Simulation summary

rhombohedral CaUO4, neutral uranium vacancy (VU), 24-atom cell, chemical potentials of the pure elements by DFT-PBEsol -> formation enthalpy 21.95 eV
tetragonal Ag2MgSiS4 in I-42m, (100) facet, thickness t = 11.0 Å by hybrid DFT (HSE06) -> electron affinity χ 4.35 eV
trigonal In2AgNi2 in P3m1 by DFT-PBEsol -> cell volume per atom 16.6 A^3/atom
Ba2AgO6I in R-3, neutral Ag-on-I antisite, 40-atom cell, from the pure elements by DFT (r2SCAN) (remark: doubtful) -> formation enthalpy 4.53 eV
cubic AlCr4Te8 in F-43m by hybrid DFT (HSE06) -> calculated band gap 0.00 eV
monoclinic Sc6Sb5Te in C2/m by DFT (r2SCAN) -> average DOS within approximately ±0.4 eV of the Fermi level 0.269 states/eV per atom
monoclinic InAg2Sr2 in C2/c, (010) facet, thickness t = 12.2 Å by HSE12s -> average DOS within approximately ±0.2 eV of the Fermi level 0.645 states/eV per atom
InGaAlP3 in Pm, Sb substituting for Ga (site 1 of 2), 1 in 4 by WC (remark: doubtful: it includes the strain energy of another functional's geometry) -> substitution energy 2.33 eV